First-principles data

According to transition-state theory on r2SCAN+rVV10, the reaction Ta-O + CH3OH → Ta-OCH3 + H-O of one molecule with one Ta-O bond in vitreous Ta2O5 (scission of a representative 2.11 Å bond, with 6 O around the attacked tantalum and 3 Ta around the leaving oxygen, whose other bonds lie 104° and 127° from it) (remark: not checked against measurements; a learned potential made the glass; other bonds change too; the search is unsure in glasses with a metal; the attacked bond doesn't fully break; includes a lasting rearrangement of the glass; no tunnelling or back reaction) has a base-10 logarithm of the per-bond reaction rate in s⁻¹ under equilibrium with the gas phase (p = 1 bar, T = 400 °C) of -12.5 and a base-10 logarithm of the per-bond reaction rate in s⁻¹ under equilibrium with the gas phase (p = 1 bar, T = 900 °C) of -5.8.